{"formula": "Y on Si(110)", "xc": "r2SCAN with HSE06 band edges", "Φ_Bn [eV]": 0.289, "Φ_Bp [eV]": 0.830, "experimental value": "Y on Si: Schottky barrier for electrons = 0.4 eV (n-type), Schottky barrier for holes = 0.68 eV ((100) face, p-type, polycrystalline contact, I-V)"}